Formula, Symmetry, Case, Functional, Density-of-states mass of the holes in HSE06 without spin-orbit coupling [mₑ]
rhombohedral Sr3PbO4, #160, carriers: holes, "HSE06 without spin-orbit coupling, at 300 K", 0.34